Compound	System	Functional	Remark	Result
methylated a-SiO2 representing SiOCH, with surface densities of 2.8 nm⁻² for Si-CH3 and 1.4 nm⁻² for OH	reaction OH* + EtOH → OEt* + H2O (EtOH = ethanol), 1.45 nm² surface unit cell, gas-phase pressure of 10 Pa	transition-state theory on rev-vdW-DF2//r2SCAN+rVV10	this method missed its lab check on sticking probabilities; one patch of a glass that a learned potential made; the slab may have a lower form; with estimated vibrations	common logarithm of the net per-site reaction rate in s⁻¹ at 150 °C, competition from other reactions ignored -6.5; common logarithm of the net per-site reaction rate in s⁻¹ at 250 °C, competition from other reactions ignored -5.4; common logarithm of the net per-site reaction rate in s⁻¹ at 350 °C, competition from other reactions ignored -4.6; common logarithm of the net per-site reaction rate in s⁻¹ at 450 °C, competition from other reactions ignored -4.0
bare W(110)	reaction MoCl5 → MoCl4* + Cl* at a full inhibitor layer of thiophene (bound by thiophene → C4H4S*; 2.7 per nm²), less one molecule per cell,, 1.48 nm² cell, gas at 10 Pa	transition-state theory on r2SCAN+rVV10	not checked against measurements; with estimated vibrations	common logarithm of the net per-site reaction rate in s⁻¹ at 250 °C, competition from other reactions ignored 4.1; common logarithm of the net per-site reaction rate in s⁻¹ at 400 °C, competition from other reactions ignored 4.1; common logarithm of the net per-site reaction rate in s⁻¹ at 550 °C, competition from other reactions ignored 4.0
non-crystalline Si3N4 with 4.3 surface NH2 and 4.3 surface NH per square nanometer	reaction [C5H7O2]* + Hf(NEtMe)4 → NEtMe* + [C5H7O2]Hf(NEtMe)3 (Hf(NEtMe)4 = tetrakis(ethylmethylamido)hafnium) at a full inhibitor layer of acetylacetone (enol) (bound by Hacac + NH2* → C5H7O2* + NH3; 3.4 per nm²), 1.16 nm² surface unit cell, gas-phase pressure of 10 Pa	transition-state theory on optB88-vdW//r2SCAN+rVV10	not checked against measurements; from a constrained structure, not a true saddle; its edge-sharing tetrahedra may be unusually reactive; one patch of a glass that a learned potential made; other bonds change too; the final products' energy is unknown; the slab has a lower form; with estimated vibrations	common logarithm of the net per-site reaction rate in s⁻¹ at 150 °C, competition from other reactions ignored -61.5; common logarithm of the net per-site reaction rate in s⁻¹ at 250 °C, competition from other reactions ignored -50.7; common logarithm of the net per-site reaction rate in s⁻¹ at 350 °C, competition from other reactions ignored -43.3
amorphous HfO2 with 6.7 OH per nm²	reaction OH* + PhPO3H2 → C6H6O3P* + H2O (PhPO3H2 = phenylphosphonic acid), 1.19 nm² cell, gas at 10 Pa	transition-state theory on HSE06-D3(BJ)//r2SCAN+rVV10	r2SCAN+rVV10 missed its lab check on sticking probabilities; no saddle was found; one patch of a glass that a learned potential made; other bonds change too; with estimated vibrations	common logarithm of the net per-site reaction rate in s⁻¹ at 150 °C, competition from other reactions ignored 4.3; common logarithm of the net per-site reaction rate in s⁻¹ at 250 °C, competition from other reactions ignored 4.3; common logarithm of the net per-site reaction rate in s⁻¹ at 350 °C, competition from other reactions ignored 3.8; common logarithm of the net per-site reaction rate in s⁻¹ at 450 °C, competition from other reactions ignored 3.5